{"formula": "SiC", "sg": "F-43m", "case": "Hf on Si's site at the intrinsic stacking fault on (111), charge 0, relative to its site in the bulk", "xc": "HSE06 on r2SCAN geometries (VASP)", "remark": "not checked against measurements", "site energy ΔE in a hexagonal (h) stacking environment, 0.3 Å from the centre of the planar defect towards the cation-terminated face [eV]": -0.212, "relative defect energy ΔE at a hexagonal (h) site 2.2 Å from the fault mid-plane towards the anion-polar face [eV]": -0.012, "site energy at 2.8 Å from the fault center toward the cation face (cubic stacking) [eV]": -0.214}
{"formula": "hexagonal Si (silicon)", "sg": "P6₃/mmc, No. 194", "case": "C on Si's site at the I3 (T2) stacking fault on (0001), q = 0, with respect to the same defect in the bulk", "xc": "PBEsol on rescaled r2SCAN geometries (VASP)", "remark": "not checked against measurements", "E_seg (hexagonal stacking, 1.2 Å from the fault midplane) [eV]": -0.018, "E_seg (cubic stacking, 2.0 Å from the fault midplane) [eV]": -0.042, "E_seg (cubic stacking, 4.3 Å from the fault midplane) [eV]": -0.043}
{"formula": "Ru", "sg": "Fm-3m", "case": "Ag on Ru's site at the intrinsic stacking fault on (111), relative to its site in the bulk", "xc": "r2SCAN (VASP)", "remark": "not checked against measurements; the reference site may not be converged", "E_seg (hexagonal stacking, 1.1 Å from the fault midplane) [eV]": 0.616, "E_seg (cubic stacking, 3.2 Å from the fault midplane) [eV]": 0.121, "E_seg (cubic stacking, 5.4 Å from the fault midplane) [eV]": -0.084, "E_seg (cubic stacking, 9.8 Å from the fault midplane) [eV]": -0.032}
{"formula": "cubic Al (aluminum)", "sg": "Fm3̄m, No. 225", "case": "In on Al's site at the coherent twin boundary on (111), relative to the bulk site", "xc": "r2SCAN (VASP)", "remark": "not checked against measurements", "E_seg (hexagonal stacking, 0.0 Å from the fault midplane) [eV]": -0.049, "E_seg (cubic stacking, 2.3 Å from the fault midplane) [eV]": 0.001, "E_seg (cubic stacking, 4.6 Å from the fault midplane) [eV]": -0.006, "E_seg (cubic stacking, 6.9 Å from the fault midplane) [eV]": -0.007}
{"formula": "cubic GaAs (gallium(III) arsenide)", "sg": "F4̄3m, No. 216", "case": "As on Ga's site at the antiphase boundary on (110), after lateral translation from the ideal structure, q = 0, ΔE = E(defect at fault) − E(defect in bulk)", "xc": "PBEsol on rescaled r2SCAN geometries (VASP)", "remark": "not checked against measurements; the reference site may not be converged", "relative energy of the site adjacent to 1 Ga and 3 As atoms at a distance of 0.9 Å from the middle of the fault [eV]": -0.267, "relative energy of the site adjacent to 4 arsenic atoms at a distance of 3.0 Å from the middle of the fault [eV]": -0.165}
{"formula": "cubic InAs (indium(III) arsenide)", "sg": "F4̄3m, No. 216", "case": "Si on In's site at the intrinsic stacking fault on (111), charge state +1, relative to its bulk site on the lower-energy side of the polar fault", "xc": "r2SCAN (VASP)", "remark": "not checked against measurements; uncertain by about 0.005 eV from the potential step across the fault", "site energy ΔE in a hexagonal (h) stacking environment, 0.4 Å from the centre of the planar defect towards the cation-terminated face [eV]": 0.026, "relative defect energy ΔE at a hexagonal (h) site 3.1 Å from the fault mid-plane towards the anion-polar face [eV]": 0.053, "site energy at 4.0 Å from the fault center toward the cation face (cubic stacking) [eV]": -0.007, "site energy at 11.1 Å from the fault center toward the cation face (cubic stacking) [eV]": 0.000}
{"formula": "cubic Ge (germanium)", "sg": "Fd3̄m, No. 227", "case": "P on Ge's site at the intrinsic stacking fault on (111), q = +1, with respect to the same defect in the bulk", "xc": "HSE06 on r2SCAN geometries (VASP)", "remark": "not checked against measurements", "E_seg (hexagonal stacking, 0.4 Å from the fault midplane) [eV]": -0.021, "E_seg (hexagonal stacking, 2.9 Å from the fault midplane) [eV]": -0.001}
{"formula": "cubic AlSb (aluminum antimonide)", "sg": "F4̄3m, No. 216", "case": "Cd on Al's site at the intrinsic stacking fault on (111), charge state -1, relative to its bulk site on the lower-energy side of the polar fault", "xc": "HSE06 on r2SCAN geometries (VASP)", "remark": "not checked against measurements; uncertain by about 0.005 eV from the potential step across the fault", "site energy ΔE in a hexagonal (h) stacking environment, 0.5 Å from the centre of the planar defect towards the cation-terminated face [eV]": -0.017, "relative defect energy ΔE at a hexagonal (h) site 3.1 Å from the fault mid-plane towards the anion-polar face [eV]": -0.016}
{"formula": "cubic GaP (gallium(III) phosphide)", "sg": "F4̄3m, No. 216", "case": "Al on Ga's site at the coherent twin boundary on (111), rotation twin boundary, defect charge 0, with respect to the same defect in the bulk", "xc": "r2SCAN (VASP)", "remark": "not checked against measurements", "relative defect energy ΔE at a hexagonal (h) site 1.2 Å from the fault mid-plane towards the anion-polar face [eV]": 0.000, "site energy at 2.0 Å from the fault center toward the cation face (cubic stacking) [eV]": -0.008, "site energy E_site in cubic (ABC) stacking at a distance of 4.3 Å from the central plane of the fault in the anion-face direction [eV]": -0.002, "site energy at 5.1 Å from the fault center toward the cation face (cubic stacking) [eV]": 0.000, "site energy E_site in cubic (ABC) stacking at a distance of 7.5 Å from the central plane of the fault in the anion-face direction [eV]": 0.000}
{"formula": "cubic InP (indium(III) phosphide)", "sg": "F4̄3m, No. 216", "case": "C on P's site at the intrinsic stacking fault on (111), charge state -1, relative to its bulk site on the lower-energy side of the polar fault", "xc": "r2SCAN (VASP)", "remark": "not checked against measurements; uncertain by about 0.005 eV from the potential step across the fault", "relative defect energy ΔE at a hexagonal (h) site 0.4 Å from the fault mid-plane towards the anion-polar face [eV]": 0.036, "site energy ΔE in a hexagonal (h) stacking environment, 3.0 Å from the centre of the planar defect towards the cation-terminated face [eV]": 0.041, "site energy E_site in cubic (ABC) stacking at a distance of 3.9 Å from the central plane of the fault in the anion-face direction [eV]": 0.010, "site energy E_site in cubic (ABC) stacking at a distance of 10.7 Å from the central plane of the fault in the anion-face direction [eV]": 0.000}
{"formula": "cubic BP (boron phosphide)", "sg": "F4̄3m, No. 216", "case": "Al on B's site at the coherent twin boundary on (111), rotation twin boundary, defect charge 0, with respect to the same defect in the bulk", "xc": "PBEsol on rescaled r2SCAN geometries (VASP)", "remark": "not checked against measurements", "relative defect energy ΔE at a hexagonal (h) site 1.0 Å from the fault mid-plane towards the anion-polar face [eV]": -0.091, "site energy at 1.6 Å from the fault center toward the cation face (cubic stacking) [eV]": -0.103}
{"formula": "GaSb", "sg": "F-43m", "case": "S on Sb's site at the antiphase boundary on (110), charge +1, relative to its site in the bulk", "xc": "r2SCAN (VASP)", "remark": "not checked against measurements", "relative energy of the site adjacent to 3 Ga and 1 Sb atoms at a distance of 1.2 Å from the middle of the fault [eV]": 0.358, "relative energy of the site adjacent to 4 gallium atoms at a distance of 3.2 Å from the middle of the fault [eV]": -0.039, "relative energy of the site adjacent to 4 gallium atoms at a distance of 5.4 Å from the middle of the fault [eV]": 0.006}